First-principles data

gaseous Zn2Cl4 in the saturated vapor over solid ZnCl2 (framework structure, space group P21/c, 12 formula units per primitive cell) was studied in PBE0-D4//rev-vdW-DF2 (remark: the same calculation in rev-vdW-DF2 missed its lab check on differences between like compounds; melting and decomposition are ignored), where its mole fraction (at the temperature where the vapor pressure is 1 Torr) equals 0.0083. Within rev-vdW-DF2 on r2SCAN+rVV10 geometries, an individual O atom on a suspended single-layer h-BN membrane with an isolated boron monovacancy (remark: r2SCAN+rVV10 missed the one such barrier measured; a lower path may be missing; only between two bound sites, not for getting free; leaving the opening costs more; partly strain, at r2SCAN+rVV10's lattice constant) is found to have a barrier to pass through the sheet from where it lands of 0.51 eV. gaseous Mo(CH2SiH2CH2SiH2F)F5 was studied in ωB97X-D3(BJ), where its dipole moment equals 3.07 D. L12 HfIr3 was studied in LAK (remark: not checked against measurements), where its Fermi surface area summed over both spins equals 34.5 Å⁻², its mean Fermi velocity equals 6.25 ×10⁵ m/s and its density of states at the Fermi level equals 0.629 states/(eV atom).